Crystal	Space group	Method	Result
MgFeVP4O14	P1, No. 1	r²SCAN+U	N_V (300 K) 9.2e+20 cm⁻³; energy separation to the next valence band of the same spin 0.03 eV; energy separation between the spin-up and spin-down valence-band maxima 1.65 eV
LaMoF6	C2/m	r²SCAN+U	N_V (300 K) 3.2e+20 cm⁻³; energy separation to the next valence band of the same spin 0.02 eV; energy separation between the spin-up and spin-down valence-band maxima 2.87 eV
C16H16CuN2S4	P21/c, No. 14	r²SCAN+rVV10	N_V (300 K) 5.5e+20 cm⁻³; energy separation to the next valence band of the same spin 0.00 eV; energy separation between the spin-up and spin-down valence-band maxima 1.26 eV
PuCdBa2S5	Cmc21, No. 36	r²SCAN+rVV10	N_V (300 K) 8.6e+19 cm⁻³; energy separation to the next valence band of the same spin 0.00 eV; energy separation between the spin-up and spin-down valence-band maxima 0.25 eV
Ra2CmTaO6	Fm-3m, No. 225	r2SCAN	N_V (300 K) 2.3e+20 cm⁻³; energy separation to the next valence band of the same spin 0.00 eV; energy separation between the spin-up and spin-down valence-band maxima 1.23 eV
PuCd3Na4O8	R-3m, No. 166	r2SCAN	N_V (300 K) 1e+21 cm⁻³; energy separation to the next valence band of the same spin 0.54 eV; energy separation between the spin-up and spin-down valence-band maxima 0.46 eV
NpScNa2S4	P2/m, No. 10	r2SCAN	N_V (300 K) 8.6e+19 cm⁻³; energy separation to the next valence band of the same spin 0.27 eV; energy separation between the spin-up and spin-down valence-band maxima 2.16 eV
Ni(NO3)2·4H2O	P-1, No. 2	r²SCAN+U+rVV10	N_V (300 K) 1.9e+20 cm⁻³; energy separation to the next valence band of the same spin 0.12 eV; energy separation between the spin-up and spin-down valence-band maxima 0.30 eV
MoNbBr6Cl4	P1, No. 1	r²SCAN+U+rVV10	N_V (300 K) 2.6e+20 cm⁻³; energy separation to the next valence band of the same spin 0.31 eV; energy separation between the spin-up and spin-down valence-band maxima 0.36 eV
CsTl2U3S8	Cm	r²SCAN+rVV10	N_V (300 K) 5.1e+20 cm⁻³; energy separation to the next valence band of the same spin 0.02 eV; energy separation between the spin-up and spin-down valence-band maxima 1.03 eV
Mn3Sr5O12F	P63/m, No. 176	r²SCAN+U	N_V (300 K) 6.4e+20 cm⁻³; energy separation to the next valence band of the same spin 0.00 eV; energy separation between the spin-up and spin-down valence-band maxima 1.20 eV
Cr3AmB4O12	C2, No. 5	r²SCAN+U	N_V (300 K) 3.3e+20 cm⁻³; energy separation to the next valence band of the same spin 0.02 eV; energy separation between the spin-up and spin-down valence-band maxima 1.51 eV
KCo4(PO4)3	Pnnm	r²SCAN+U	N_V (300 K) 3.2e+20 cm⁻³; energy separation to the next valence band of the same spin 0.00 eV; energy separation between the spin-up and spin-down valence-band maxima 0.28 eV
EuNaBO3	C2/m, No. 12	r2SCAN	N_V (300 K) 1.3e+21 cm⁻³; energy separation to the next valence band of the same spin 0.00 eV
NbP2O7	P21	r2SCAN	N_V (300 K) 1.9e+20 cm⁻³; energy separation to the next valence band of the same spin 0.01 eV
Cs3LiCr2Br9	P-3m1	r²SCAN+U+rVV10	N_V (300 K) 1e+20 cm⁻³; energy separation to the next valence band of the same spin 0.99 eV; energy separation between the spin-up and spin-down valence-band maxima 1.07 eV
V3MnNa3S8	R-3m, No. 166	r2SCAN	N_V (300 K) 1.7e+20 cm⁻³; energy separation to the next valence band of the same spin 0.17 eV; energy separation between the spin-up and spin-down valence-band maxima 0.71 eV
MgTiW(PO4)3	Cc	r²SCAN+U	N_V (300 K) 1e+21 cm⁻³; energy separation to the next valence band of the same spin 0.00 eV; energy separation between the spin-up and spin-down valence-band maxima 0.85 eV
C32H22CuN8O4S4	P1, No. 1	r²SCAN+rVV10	N_V (300 K) 3.2e+20 cm⁻³; energy separation to the next valence band of the same spin 0.26 eV; energy separation between the spin-up and spin-down valence-band maxima 0.23 eV
MnCoNaCl6	C2/c, No. 15	r²SCAN+U	N_V (300 K) 3.1e+20 cm⁻³; energy separation to the next valence band of the same spin 0.00 eV; energy separation between the spin-up and spin-down valence-band maxima 0.27 eV
V4Gd3LaO16	C222, No. 21	r2SCAN	N_V (300 K) 5.8e+20 cm⁻³; energy separation to the next valence band of the same spin 0.00 eV; energy separation between the spin-up and spin-down valence-band maxima 0.00 eV
UHSeS	R3m, No. 160	r²SCAN+rVV10	N_V (300 K) 3.1e+20 cm⁻³; energy separation to the next valence band of the same spin 0.74 eV; energy separation between the spin-up and spin-down valence-band maxima 0.79 eV
AgBi6O20P4	P-1, No. 2	r2SCAN	N_V (300 K) 2.2e+20 cm⁻³; energy separation to the next valence band of the same spin 0.20 eV; energy separation between the spin-up and spin-down valence-band maxima 0.24 eV
PuLiNaBr6	P-31c, No. 163	r²SCAN+rVV10	N_V (300 K) 1.4e+20 cm⁻³; energy separation to the next valence band of the same spin 0.03 eV; energy separation between the spin-up and spin-down valence-band maxima 0.41 eV